Relaxed structures from a DFT study of NH3 on Se's site in free-standing monolayer 2H-WSe2

They can include metastable forms and reference structures, such as a clean host or a free molecule. Learned potentials proposed many of the starting structures, and made any amorphous part.

A slab (H3NSe71W36, charge +2), relaxed in r2SCAN+rVV10:
111
Lattice="19.7951 0 0 -9.8975 17.143 0 0 0 19" pbc="T T F"
Se 0.002 1.934 7.56
Se 3.35 1.934 7.719
Se 16.448 1.934 7.718
Se -1.663 4.776 7.73
Se 1.666 4.776 7.73
Se -8.246 16.142 7.716
Se 8.25 16.141 7.716
Se 6.614 1.911 7.786
Se 9.899 1.91 7.799
Se 13.183 1.911 7.785
Se 4.966 4.776 7.783
Se 8.254 4.767 7.804
Se 11.543 4.767 7.804
Se 14.832 4.776 7.782
Se -3.304 7.619 7.789
Se 0.001 7.627 7.772
Se 3.307 7.619 7.79
Se 6.605 7.621 7.804
Se 9.899 7.618 7.81
Se 13.192 7.621 7.803
Se -4.95 10.47 7.802
Se -1.65 10.476 7.794
Se 1.653 10.476 7.795
Se 4.953 10.47 7.802
Se 8.249 10.467 7.804
Se 11.548 10.467 7.804
Se -6.595 13.32 7.787
Se -3.297 13.329 7.795
Se 0.001 13.332 7.796
Se 3.3 13.329 7.794
Se 6.598 13.319 7.787
Se 9.899 13.308 7.783
Se -4.931 16.183 7.761
Se -1.645 16.192 7.794
Se 1.647 16.192 7.794
Se 4.933 16.183 7.76
H 1.679 0.939 9.264
H 18.119 0.938 9.262
W 3.309 0.001 9.405
W 6.59 0.005 9.45
W 13.207 0.006 9.449
W 16.489 0.001 9.404
W 0.001 0.076 9.354
W -1.592 2.847 9.353
W 1.594 2.847 9.354
W 4.951 2.866 9.439
W 14.847 2.866 9.438
W -3.288 5.695 9.439
W 0.001 5.69 9.408
W 3.29 5.695 9.44
W 4.959 14.293 9.45
W 8.257 14.288 9.438
W 11.54 14.287 9.439
W 9.899 0.006 9.463
W 8.248 2.859 9.467
W 11.549 2.859 9.466
W 6.6 5.716 9.467
W 9.899 5.715 9.476
W 13.198 5.716 9.467
W -1.648 8.56 9.452
W 1.651 8.56 9.452
W 4.95 8.564 9.468
W 8.249 8.57 9.476
W 11.548 8.57 9.476
W 14.848 8.564 9.467
W -6.6 11.428 9.467
W -3.301 11.425 9.464
W 0.001 11.425 9.461
W 3.303 11.425 9.464
W 6.603 11.428 9.467
W 9.899 11.424 9.468
W -4.957 14.293 9.45
W -1.65 14.287 9.46
W 1.653 14.287 9.46
N 0.001 1.937 10.424
Se 3.253 1.924 11.08
Se 6.584 1.907 11.121
Se 9.899 1.905 11.134
Se 13.214 1.907 11.12
Se 16.544 1.924 11.079
Se -1.613 4.696 11.076
Se 1.615 4.696 11.077
Se 4.936 4.757 11.118
Se 8.245 4.76 11.139
Se 11.553 4.76 11.138
Se 14.861 4.757 11.117
Se -3.287 7.595 11.119
Se 0.001 7.584 11.102
Se 3.289 7.595 11.12
Se 6.595 7.616 11.14
Se 9.899 7.618 11.145
Se 13.202 7.616 11.14
Se -4.946 10.473 11.133
Se -1.647 10.465 11.125
Se 1.65 10.465 11.125
Se 4.949 10.473 11.133
Se 8.248 10.479 11.14
Se 11.549 10.479 11.139
Se -6.607 13.349 11.12
Se -3.306 13.338 11.123
Se 0.001 13.333 11.127
Se 3.309 13.338 11.123
Se 6.609 13.349 11.119
Se 9.899 13.344 11.117
Se -8.283 16.231 11.082
Se -4.968 16.204 11.109
Se -1.656 16.195 11.123
Se 1.659 16.195 11.122
Se 4.971 16.205 11.108
Se 8.286 16.232 11.082
H 0.002 1.93 11.44

A slab (H3NSe71W36, charge +2), relaxed in r2SCAN+rVV10:
111
Lattice="19.7951 0 0 -9.8975 17.143 0 0 0 19" pbc="T T F"
Se 0.025 1.917 7.562
Se 3.294 1.922 7.638
Se 16.482 1.937 7.631
Se -1.655 4.765 7.636
Se 1.661 4.758 7.645
Se 0.003 7.62 7.65
Se 9.902 13.314 7.648
Se 8.264 16.142 7.608
Se -8.243 16.162 7.6
Se -4.949 16.195 7.649
Se 6.595 1.911 7.66
Se 9.896 1.908 7.665
Se 13.195 1.911 7.662
Se 4.954 4.761 7.66
Se 8.249 4.76 7.665
Se 11.544 4.761 7.665
Se 14.838 4.768 7.659
Se -3.301 7.617 7.656
Se 3.304 7.615 7.656
Se 6.601 7.613 7.662
Se 9.897 7.612 7.663
Se 13.194 7.616 7.66
Se -4.949 10.473 7.658
Se -1.648 10.477 7.655
Se 1.654 10.476 7.657
Se 4.951 10.469 7.659
Se 8.249 10.464 7.659
Se 11.548 10.465 7.656
Se -6.6 13.325 7.652
Se -3.299 13.334 7.654
Se 0.004 13.336 7.658
Se 3.306 13.335 7.659
Se 6.599 13.318 7.651
Se -1.647 16.195 7.658
Se 1.656 16.196 7.661
Se 4.958 16.194 7.651
W -9.856 17.14 9.232
W 3.265 0.008 9.294
W 6.593 0.007 9.321
W 9.9 0.004 9.328
W 13.212 0.006 9.325
W 16.515 0.007 9.306
H 18.186 0.965 9.286
W 1.624 2.839 9.293
W -1.613 2.867 9.298
W 4.932 2.854 9.326
W 8.243 2.858 9.332
W 11.548 2.858 9.333
W 14.85 2.866 9.328
W -0.001 5.702 9.307
W 3.301 5.709 9.322
W 6.599 5.71 9.332
W 9.897 5.711 9.334
W 13.194 5.715 9.331
W 16.498 5.706 9.321
W -1.648 8.567 9.319
W 1.654 8.565 9.321
W 4.951 8.565 9.327
W 8.249 8.565 9.33
W 11.547 8.567 9.329
W 14.845 8.567 9.325
W -3.3 11.429 9.322
W 0.003 11.428 9.322
W 3.306 11.427 9.324
W 6.602 11.422 9.325
W 9.901 11.418 9.324
W 13.192 11.424 9.323
W -4.955 14.288 9.316
W -1.651 14.289 9.322
W 1.656 14.29 9.324
W 4.965 14.29 9.321
W 8.254 14.265 9.315
W 11.541 14.291 9.314
N -0.004 2.132 10.585
Se 3.252 1.904 10.977
Se 6.585 1.903 10.993
Se 9.895 1.904 10.998
Se 13.203 1.906 10.996
Se 16.517 1.928 10.998
Se 1.642 4.745 10.974
Se -1.639 4.755 10.983
Se 4.945 4.757 10.994
Se 8.246 4.759 11.001
Se 11.547 4.761 11.001
Se 14.847 4.768 10.995
Se -3.295 7.616 10.987
Se 0.002 7.609 10.981
Se 3.298 7.614 10.991
Se 6.598 7.615 10.998
Se 9.898 7.616 10.999
Se 13.198 7.62 10.997
Se -4.948 10.476 10.989
Se -1.648 10.475 10.987
Se 1.652 10.474 10.987
Se 4.95 10.472 10.993
Se 8.25 10.47 10.994
Se 11.549 10.472 10.994
Se -6.602 13.336 10.982
Se -3.303 13.337 10.986
Se 0.002 13.335 10.988
Se 3.308 13.337 10.987
Se 6.603 13.327 10.99
Se 9.904 13.323 10.985
Se -8.261 16.216 10.966
Se -4.972 16.201 10.971
Se -1.655 16.193 10.989
Se 1.659 16.193 10.991
Se 4.975 16.198 10.986
Se 8.285 16.179 10.969
H -0.113 1.205 11.054
H 0.079 2.692 11.438

A slab (H3NSe71W36), relaxed in r2SCAN+rVV10:
111
Lattice="19.7951 0 0 -9.8975 17.143 0 0 0 19" pbc="T T F"
Se 8.135 16.094 7.392
Se 3.301 7.63 7.535
Se 6.609 7.602 7.536
Se 9.918 7.595 7.546
Se 8.252 10.448 7.507
Se -4.942 10.468 7.55
Se 1.634 10.481 7.535
Se 4.935 10.463 7.512
Se 11.566 10.451 7.526
Se -6.586 13.327 7.522
Se -0.019 13.345 7.548
Se 3.271 13.331 7.519
Se 6.561 13.288 7.485
Se 9.906 13.302 7.485
Se -8.209 16.184 7.462
Se 4.906 16.187 7.515
Se 0.034 1.924 7.585
Se 6.588 1.915 7.587
Se 9.908 1.909 7.581
Se 13.236 1.914 7.585
Se 16.588 1.934 7.634
Se 3.265 1.955 7.604
Se -1.625 4.731 7.636
Se 8.264 4.75 7.566
Se 11.575 4.747 7.579
Se 14.882 4.737 7.601
Se 1.659 4.783 7.586
Se 4.961 4.754 7.566
Se -3.288 7.606 7.574
Se -0.004 7.624 7.561
Se 13.219 7.593 7.564
Se -1.658 10.481 7.553
Se -3.308 13.347 7.553
Se -4.966 16.22 7.571
Se -1.665 16.207 7.57
Se 1.634 16.203 7.559
W 9.764 16.995 9.013
W 8.22 14.245 9.127
W 3.259 0.029 9.223
W 6.584 0.008 9.242
W 9.891 0.001 9.236
W 11.569 2.849 9.247
W 8.252 2.858 9.243
W 6.612 5.715 9.222
W 9.913 5.706 9.229
W 13.22 5.702 9.247
W 3.331 5.753 9.22
W -4.942 8.571 9.227
W -1.646 8.585 9.23
W 1.654 8.588 9.21
W 4.958 8.578 9.191
W 8.259 8.563 9.193
W 11.56 8.56 9.21
W -6.601 11.431 9.198
W -3.306 11.438 9.216
W -0.007 11.438 9.21
W 3.295 11.429 9.187
W 6.594 11.406 9.166
W 9.899 11.41 9.166
W -4.968 14.292 9.211
W -1.662 14.295 9.223
W 1.641 14.285 9.207
W 4.934 14.269 9.171
W 11.541 14.289 9.153
W 3.299 17.136 9.222
W 6.599 17.061 9.165
W 14.89 2.836 9.269
W 1.632 2.932 9.304
W 4.937 2.869 9.256
W -3.285 5.723 9.263
W 0.019 5.752 9.255
W -1.51 2.863 9.353
H 18.993 1.107 9.939
N 0.134 2.518 10.82
Se 4.954 10.483 10.849
Se 8.251 10.477 10.841
Se 6.595 13.31 10.821
Se 9.885 13.325 10.805
Se 8.229 16.118 10.814
Se -8.365 16.232 10.791
Se 16.575 1.834 10.908
Se 3.267 1.913 10.923
Se 6.595 1.909 10.911
Se 9.906 1.901 10.906
Se 13.221 1.881 10.911
Se 14.866 4.748 10.925
Se -1.641 4.824 10.941
Se 4.967 4.787 10.9
Se 8.258 4.769 10.897
Se 11.559 4.758 10.905
Se 1.72 4.879 10.913
Se -3.295 7.647 10.906
Se 6.609 7.634 10.866
Se 9.904 7.624 10.875
Se 13.202 7.623 10.893
Se 0.014 7.665 10.901
Se 3.322 7.663 10.873
Se -4.96 10.491 10.878
Se -1.653 10.498 10.884
Se 1.655 10.495 10.867
Se 11.539 10.48 10.855
Se -6.636 13.349 10.856
Se -3.32 13.344 10.881
Se -0.004 13.338 10.878
Se 3.303 13.327 10.855
Se -4.991 16.195 10.883
Se -1.662 16.19 10.9
Se 1.65 16.179 10.886
Se 4.955 16.155 10.855
H 0.175 1.585 11.212
H 0.169 3.16 11.608

A slab (H3NSe71W36), relaxed in r2SCAN+rVV10:
111
Lattice="19.7951 0 0 -9.8975 17.143 0 0 0 19" pbc="T T F"
Se -8.152 16.128 7.442
Se -3.293 7.623 7.544
Se 6.589 7.59 7.549
Se 9.894 7.586 7.541
Se 13.202 7.592 7.541
Se 8.237 10.443 7.509
Se 11.555 10.443 7.504
Se -4.931 10.465 7.519
Se -1.641 10.49 7.537
Se 1.649 10.49 7.541
Se 4.936 10.467 7.528
Se -6.558 13.299 7.496
Se -3.283 13.348 7.537
Se 6.567 13.308 7.507
Se 9.896 13.298 7.487
Se 3.294 13.351 7.545
Se 8.167 16.146 7.456
Se 6.565 1.916 7.608
Se 9.896 1.91 7.598
Se 13.226 1.915 7.607
Se 16.568 1.95 7.644
Se 4.933 4.737 7.6
Se 8.238 4.742 7.581
Se 11.55 4.742 7.578
Se 14.855 4.74 7.591
Se -1.643 4.768 7.614
Se 1.64 4.757 7.627
Se 0.003 7.631 7.56
Se 3.294 7.618 7.554
Se 0.006 13.357 7.554
Se -4.943 16.216 7.572
Se -1.649 16.213 7.579
Se 1.657 16.214 7.581
Se 4.956 16.221 7.583
Se -0.004 1.875 7.712
Se 3.218 1.948 7.65
W -8.217 14.241 9.142
W 8.228 14.253 9.15
W 9.924 16.889 9.085
W 6.593 5.708 9.242
W 9.896 5.704 9.232
W 13.197 5.71 9.235
W -3.314 5.754 9.24
W -4.95 8.577 9.198
W -1.651 8.596 9.212
W 1.653 8.596 9.217
W 4.95 8.576 9.207
W 8.245 8.557 9.196
W 11.548 8.558 9.192
W -3.297 11.437 9.195
W 0.003 11.444 9.208
W 3.302 11.439 9.202
W 6.597 11.414 9.179
W 9.899 11.398 9.157
W 13.203 11.408 9.171
W -4.948 14.274 9.197
W -1.649 14.294 9.223
W 1.656 14.296 9.227
W 4.957 14.279 9.206
W -6.632 17.123 9.23
W 6.641 17.141 9.24
W 6.595 0.004 9.252
W 9.9 0.002 9.253
W 13.205 0.007 9.256
W 4.911 2.848 9.289
W 8.235 2.854 9.262
W 11.557 2.856 9.26
W 14.879 2.854 9.284
W 3.308 5.748 9.251
W -0.003 5.766 9.262
W -1.604 2.942 9.353
W 1.584 2.927 9.364
H 0.13 0.771 10.315
N -0.026 2.602 10.83
Se 8.255 10.472 10.842
Se 11.545 10.471 10.838
Se -6.602 13.301 10.839
Se 6.614 13.311 10.848
Se 9.902 13.302 10.802
Se -8.25 16.094 10.841
Se 8.283 16.124 10.841
Se 3.226 1.875 10.949
Se 6.583 1.897 10.933
Se 9.897 1.904 10.922
Se 13.211 1.903 10.932
Se 4.947 4.775 10.924
Se 8.247 4.768 10.911
Se 11.547 4.771 10.908
Se 14.843 4.783 10.917
Se -1.7 4.902 10.941
Se 1.685 4.89 10.948
Se 6.601 7.632 10.88
Se 9.898 7.626 10.871
Se 13.194 7.634 10.873
Se -3.313 7.672 10.883
Se -0.002 7.684 10.899
Se 3.31 7.669 10.892
Se -4.953 10.484 10.854
Se -1.654 10.502 10.871
Se 1.655 10.503 10.875
Se 4.958 10.486 10.862
Se -3.307 13.331 10.871
Se 0.002 13.339 10.884
Se 3.313 13.335 10.878
Se -4.968 16.167 10.884
Se -1.652 16.182 10.909
Se 1.657 16.185 10.912
Se 4.977 16.176 10.891
Se 16.56 1.892 10.951
H -0.06 1.726 11.335
H -0.026 3.31 11.558

A slab (H3NSe71W36), relaxed in r2SCAN+rVV10:
111
Lattice="19.7951 0 0 -9.8975 17.143 0 0 0 19" pbc="T T F"
Se 0.044 1.929 7.09
Se 16.493 1.919 7.096
Se 4.936 16.182 7.133
Se 8.261 16.18 7.097
Se 6.58 1.91 7.206
Se 9.892 1.908 7.181
Se 13.196 1.912 7.159
Se -1.636 4.744 7.173
Se 4.952 4.762 7.209
Se 8.247 4.763 7.197
Se 11.548 4.765 7.179
Se 14.85 4.766 7.168
Se -3.294 7.612 7.183
Se 0.007 7.591 7.199
Se 3.295 7.599 7.205
Se 6.6 7.616 7.197
Se 9.901 7.62 7.187
Se 13.201 7.621 7.185
Se -4.95 10.475 7.189
Se -1.652 10.466 7.188
Se 1.646 10.46 7.188
Se 4.95 10.468 7.181
Se 8.252 10.474 7.179
Se 11.552 10.478 7.186
Se -6.601 13.341 7.184
Se -3.309 13.336 7.188
Se -0.01 13.327 7.177
Se 3.292 13.322 7.164
Se 6.606 13.328 7.159
Se 9.904 13.334 7.169
Se -8.256 16.211 7.176
Se -4.969 16.209 7.199
Se -1.665 16.194 7.189
Se 1.637 16.188 7.163
Se 3.225 1.955 7.299
Se 1.657 4.67 7.299
W 19.714 0.085 8.739
W 18.179 2.745 8.736
W 9.897 0 8.841
W 13.2 0 8.813
W 16.511 0.007 8.767
W 14.868 2.849 8.815
W 11.555 2.855 8.838
W 13.202 5.708 8.842
W 16.496 5.698 8.835
W -0.002 11.425 8.847
W 3.3 11.427 8.841
W 6.602 11.435 8.838
W 9.896 11.435 8.843
W -1.653 14.284 8.848
W 1.648 14.284 8.83
W 4.952 14.287 8.813
W 8.253 14.308 8.816
W 11.534 14.293 8.836
W 3.284 0.006 8.874
W 6.588 0 8.865
W 4.971 2.887 8.895
W 8.252 2.855 8.859
W -0.002 5.696 8.873
W 3.337 5.718 8.894
W 6.603 5.716 8.87
W 9.905 5.716 8.853
W -4.941 8.566 8.852
W -1.647 8.558 8.854
W 1.645 8.56 8.864
W 4.95 8.574 8.858
W 8.254 8.576 8.853
W 11.551 8.573 8.851
W -6.599 11.437 8.852
W -3.301 11.426 8.851
W -4.958 14.294 8.855
W 1.494 2.766 9.02
Se 6.62 1.899 10.538
Se 9.914 1.901 10.51
Se 13.224 1.896 10.485
Se 16.566 1.868 10.461
Se -1.646 4.659 10.466
Se 14.855 4.741 10.497
Se 8.265 4.762 10.524
Se 11.559 4.754 10.51
Se -3.293 7.595 10.514
Se -0.009 7.609 10.53
Se 3.305 7.639 10.537
Se 6.608 7.632 10.524
Se 9.905 7.622 10.518
Se 13.202 7.612 10.512
Se -4.95 10.475 10.515
Se -1.65 10.471 10.513
Se 1.65 10.48 10.513
Se 4.954 10.491 10.51
Se 8.248 10.489 10.51
Se 11.545 10.483 10.512
Se -6.615 13.349 10.515
Se -3.303 13.334 10.514
Se 0.005 13.335 10.506
Se 3.308 13.343 10.491
Se 9.885 13.35 10.498
Se 6.605 13.36 10.486
Se -8.334 16.244 10.467
Se -4.961 16.186 10.531
Se -1.645 16.188 10.514
Se 1.663 16.191 10.491
Se 4.971 16.203 10.456
Se 8.251 16.269 10.462
Se 3.342 1.897 10.552
Se 1.664 4.802 10.55
Se 4.975 4.777 10.564
N 0.543 2.219 11.133
H 0.432 1.212 11.24
H -0.396 2.604 11.228
H 1.109 2.565 11.91

A slab (H3NSe71W36, charge +1, net moment 1 μB), relaxed in r2SCAN+rVV10:
111
Lattice="19.7951 0 0 -9.8975 17.143 0 0 0 19" pbc="T T F"
Se -8.184 16.142 7.479
Se 8.178 16.125 7.481
Se 0.033 1.909 7.564
Se 3.275 1.939 7.618
Se 6.588 1.914 7.626
Se 9.898 1.909 7.63
Se 13.207 1.914 7.631
Se 16.509 1.946 7.617
Se -1.646 4.757 7.616
Se 1.655 4.765 7.616
Se 4.949 4.756 7.619
Se 8.247 4.754 7.621
Se 11.549 4.754 7.623
Se 14.848 4.759 7.622
Se -3.295 7.616 7.606
Se 0.002 7.625 7.602
Se 3.3 7.618 7.602
Se 6.597 7.604 7.604
Se 9.899 7.601 7.603
Se 13.201 7.606 7.605
Se -4.94 10.468 7.594
Se -1.646 10.481 7.6
Se 1.65 10.481 7.601
Se 4.941 10.465 7.591
Se 8.243 10.452 7.58
Se 11.556 10.453 7.58
Se -6.58 13.312 7.571
Se -3.291 13.339 7.597
Se 0.003 13.344 7.608
Se 3.295 13.34 7.599
Se 6.577 13.304 7.567
Se 9.902 13.3 7.55
Se -4.942 16.204 7.6
Se -1.646 16.202 7.617
Se 1.653 16.204 7.621
Se 4.943 16.205 7.604
W 9.906 17.007 9.063
W 3.269 0.008 9.241
W 6.598 11.416 9.247
W 9.9 11.411 9.233
W 13.196 11.421 9.248
W -8.245 14.28 9.209
W 8.243 14.256 9.208
W 6.593 0.005 9.28
W 9.899 0.004 9.29
W 13.208 0.006 9.287
H 18.255 0.991 9.34
W -1.582 2.877 9.305
W 1.607 2.875 9.296
W 4.926 2.857 9.293
W 8.242 2.858 9.293
W 11.552 2.858 9.296
W 14.861 2.865 9.3
W -3.299 5.718 9.281
W 0.001 5.726 9.274
W 3.305 5.725 9.278
W 6.597 5.711 9.283
W 9.898 5.709 9.284
W 13.199 5.713 9.285
W -4.948 8.57 9.268
W -1.647 8.577 9.269
W 1.653 8.576 9.268
W 4.95 8.57 9.266
W 8.248 8.563 9.262
W 11.548 8.564 9.263
W -3.299 11.433 9.262
W 0.002 11.435 9.268
W 3.304 11.431 9.262
W -4.955 14.285 9.252
W -1.651 14.291 9.273
W 1.655 14.291 9.275
W 4.96 14.285 9.254
W 6.62 17.14 9.25
N 0.019 2.33 10.681
Se 3.244 1.894 10.942
Se 1.661 4.796 10.945
Se -3.298 7.633 10.938
Se 0.003 7.634 10.938
Se 3.303 7.634 10.938
Se 6.6 7.624 10.937
Se 9.898 7.623 10.936
Se 13.197 7.627 10.939
Se -4.953 10.483 10.925
Se -1.651 10.485 10.932
Se 1.655 10.484 10.931
Se 4.955 10.478 10.926
Se 8.254 10.476 10.914
Se 11.545 10.477 10.916
Se -6.617 13.338 10.903
Se -3.311 13.338 10.928
Se 0.001 13.337 10.937
Se 3.314 13.336 10.929
Se 6.615 13.324 10.905
Se 9.903 13.324 10.876
Se -8.297 16.212 10.863
Se -4.98 16.192 10.916
Se -1.657 16.19 10.947
Se 1.658 16.189 10.95
Se 4.981 16.187 10.928
Se 8.298 16.155 10.882
H 0.01 1.374 11.032
Se 6.582 1.902 10.954
Se 9.895 1.905 10.959
Se 13.208 1.904 10.961
Se 16.528 1.912 10.97
Se -1.651 4.795 10.951
Se 4.945 4.765 10.952
Se 8.246 4.764 10.954
Se 11.548 4.766 10.955
Se 14.85 4.774 10.956
H 0.021 2.906 11.521

A slab (H3NSe71W36, charge +1, net moment 1 μB), relaxed in r2SCAN+rVV10:
111
Lattice="19.7951 0 0 -9.8975 17.143 0 0 0 19" pbc="T T F"
Se 0.03 1.912 7.581
Se 16.448 1.923 7.729
Se 3.39 1.96 7.71
Se -1.652 4.762 7.738
Se 1.672 4.766 7.741
Se 8.189 16.112 7.688
Se 6.633 1.914 7.796
Se 9.907 1.91 7.809
Se 13.186 1.907 7.795
Se 4.98 4.786 7.793
Se 8.265 4.771 7.813
Se 11.551 4.768 7.815
Se 14.84 4.771 7.793
Se -3.301 7.615 7.799
Se 0.003 7.622 7.78
Se 3.307 7.615 7.798
Se 6.61 7.626 7.814
Se 9.905 7.623 7.821
Se 13.197 7.624 7.813
Se -4.953 10.476 7.811
Se -1.654 10.473 7.802
Se 1.648 10.47 7.803
Se 4.945 10.463 7.81
Se 8.248 10.47 7.814
Se 11.548 10.476 7.817
Se -6.608 13.339 7.8
Se -3.303 13.332 7.805
Se -0.005 13.328 7.804
Se 3.288 13.319 7.802
Se 6.584 13.305 7.801
Se 9.893 13.317 7.793
Se -8.268 16.187 7.764
Se -4.926 16.188 7.76
Se -1.644 16.191 7.802
Se 1.639 16.185 7.802
Se 4.911 16.17 7.77
H 1.802 0.977 9.312
H 18.056 0.966 9.275
W 3.353 0.049 9.411
W 19.653 0.006 9.375
W -1.574 2.837 9.359
W 1.642 2.836 9.363
W 4.974 2.877 9.447
W 14.849 2.861 9.446
W -3.279 5.689 9.447
W 0.009 5.686 9.415
W 3.297 5.696 9.448
W 8.239 14.288 9.448
W 6.574 17.105 9.414
W 6.595 0.005 9.458
W 9.899 0.003 9.471
W 8.262 2.864 9.476
W 11.556 2.858 9.476
W 6.613 5.722 9.477
W 9.907 5.718 9.485
W 13.206 5.717 9.476
W -4.944 8.566 9.475
W -1.646 8.558 9.459
W 1.65 8.556 9.46
W 4.948 8.561 9.477
W 8.254 8.574 9.486
W 11.553 8.574 9.485
W -6.599 11.44 9.476
W -3.302 11.425 9.471
W -0.004 11.421 9.469
W 3.296 11.418 9.472
W 6.592 11.416 9.477
W 9.893 11.433 9.477
W -4.959 14.306 9.458
W -1.652 14.287 9.468
W 1.645 14.28 9.469
W 4.94 14.282 9.459
W 11.525 14.295 9.45
W 3.298 17.141 9.458
N 0.027 1.915 10.404
Se 3.294 1.946 11.106
Se 6.601 1.909 11.128
Se 9.907 1.904 11.142
Se 13.218 1.902 11.128
Se 16.545 1.912 11.084
Se -1.602 4.683 11.082
Se 1.623 4.691 11.082
Se 4.95 4.767 11.125
Se 8.256 4.764 11.148
Se 11.562 4.761 11.146
Se 14.87 4.752 11.123
Se -3.283 7.591 11.125
Se 0.002 7.579 11.109
Se 3.289 7.592 11.128
Se 6.6 7.621 11.148
Se 13.208 7.618 11.147
Se -4.948 10.478 11.139
Se -1.651 10.462 11.132
Se 1.644 10.459 11.132
Se 4.941 10.466 11.143
Se 8.248 10.481 11.149
Se 11.55 10.488 11.144
Se -3.311 13.341 11.128
Se -0.006 13.328 11.135
Se 3.296 13.328 11.133
Se 6.595 13.334 11.125
Se -6.616 13.367 11.125
Se 9.891 13.353 11.127
Se -4.963 16.21 11.124
Se -1.656 16.194 11.131
Se 1.651 16.188 11.131
Se 4.948 16.192 11.118
Se 8.223 16.195 11.137
Se -8.298 16.269 11.061
Se 9.905 7.623 11.153
H 0.02 1.92 11.419

A slab (H3NSe71W36, charge +2), relaxed in HSE06:
111
Lattice="19.7233 0 0 -9.8616 17.0809 0 0 0 19" pbc="T T F"
Se 0.001 1.927 7.57
Se 3.334 1.927 7.723
Se 16.39 1.927 7.721
Se -1.657 4.761 7.73
Se 1.658 4.761 7.731
Se -8.216 16.086 7.719
Se 8.218 16.085 7.717
Se 6.589 1.905 7.785
Se 9.862 1.904 7.797
Se 13.135 1.905 7.783
Se 4.946 4.759 7.782
Se 8.223 4.75 7.803
Se 11.501 4.751 7.802
Se 14.778 4.76 7.781
Se -3.293 7.593 7.788
Se 0.001 7.602 7.772
Se 3.294 7.593 7.789
Se 6.58 7.595 7.802
Se 9.862 7.592 7.808
Se 13.144 7.595 7.802
Se -4.933 10.434 7.8
Se -1.645 10.439 7.793
Se 1.646 10.439 7.793
Se 4.934 10.434 7.8
Se 8.219 10.431 7.803
Se 11.506 10.431 7.803
Se -6.571 13.273 7.786
Se -3.286 13.281 7.793
Se 0 13.284 7.794
Se 3.286 13.281 7.792
Se 6.573 13.273 7.786
Se 9.862 13.262 7.782
Se -4.912 16.124 7.76
Se -1.639 16.134 7.793
Se 1.639 16.134 7.792
Se 4.913 16.124 7.758
H 1.674 0.936 9.258
H 18.05 0.936 9.256
W 3.3 -0.001 9.403
W 6.566 0.005 9.446
W 13.158 0.005 9.444
W 16.425 -0.002 9.401
W 0 0.072 9.355
W -1.586 2.841 9.353
W 1.587 2.841 9.355
W 4.932 2.857 9.435
W 14.792 2.857 9.433
W -3.276 5.676 9.435
W 0 5.672 9.406
W 3.277 5.676 9.436
W -1.643 8.532 9.447
W 1.644 8.532 9.447
W -4.938 14.243 9.446
W 4.939 14.243 9.445
W 8.226 14.238 9.434
W 11.498 14.238 9.435
W 9.862 0.007 9.457
W 8.217 2.849 9.462
W 11.507 2.849 9.461
W 6.574 5.696 9.462
W 9.862 5.695 9.471
W 13.15 5.696 9.461
W 4.931 8.534 9.463
W 8.218 8.54 9.471
W 11.506 8.54 9.471
W 14.793 8.534 9.462
W -6.576 11.388 9.463
W -3.289 11.385 9.459
W 0 11.385 9.456
W 3.29 11.385 9.459
W 6.577 11.388 9.462
W 9.862 11.385 9.463
W -1.645 14.236 9.456
W 1.646 14.236 9.455
N 0 1.928 10.418
Se 3.243 1.917 11.072
Se 6.56 1.9 11.113
Se 9.862 1.9 11.125
Se 13.165 1.9 11.111
Se 16.481 1.917 11.071
Se -1.609 4.686 11.071
Se 1.61 4.686 11.072
Se 4.918 4.741 11.11
Se 8.214 4.744 11.13
Se 11.51 4.744 11.129
Se 14.806 4.741 11.109
Se -3.276 7.57 11.111
Se 0 7.561 11.095
Se 3.277 7.57 11.112
Se 6.571 7.59 11.132
Se 9.862 7.592 11.136
Se 13.154 7.589 11.131
Se -4.929 10.436 11.124
Se -1.642 10.429 11.117
Se 1.643 10.429 11.116
Se 4.93 10.437 11.124
Se 8.218 10.442 11.131
Se 11.506 10.442 11.131
Se -6.583 13.301 11.112
Se -3.294 13.29 11.115
Se 0.001 13.285 11.118
Se 3.295 13.291 11.114
Se 6.584 13.301 11.111
Se 9.862 13.297 11.109
Se -4.947 16.145 11.103
Se -1.65 16.137 11.114
Se 1.652 16.137 11.113
Se 4.949 16.145 11.102
Se -8.251 16.171 11.076
Se 8.251 16.171 11.075
H 0 1.921 11.43
